Calculated properties

Al₂B₃N₄P (space group Imm2, orthorhombic), +2.25% shear strain between [001] and [100] by GGA-PBE (remark: doubtful) => static dielectric constant 10.9
orthorhombic NbKO₃, -2% uniaxial strain along [100] by GGA-PBE => static dielectric constant 26.3 [experimental value: unstrained NbKO3 (Amm2): static permittivity = 700 (293 K, approximate value)]
Al₄As₃Sb (space group Pmm2, orthorhombic), -2.4% biaxial strain in the (100) plane by GGA-PBE (remark: doubtful) => static dielectric constant 12.1
1T-HfS2 (space group P-3m1), +0.8% biaxial strain in the (0001) plane by PBE+D3(BJ) => static dielectric constant 30.2 [experimental value: unstrained HfS2 (CdI2 type, P-3m1): static permittivity = 20.5 (in the basal plane, 298 K, infrared reflectance)]